Simulation summary

tetragonal TiAu2 [I4/mmm, #139]; r2SCAN+D3(BJ); near-Fermi-level density of states (DOS, window half-width ≈ 0.2 eV): 0.454 states/eV per atom; average Fermi velocity: 3.342 10⁵ m/s; spin polarization near the Fermi level: 44.27 %; largest single-site spin moment (m_max): 0.484 μB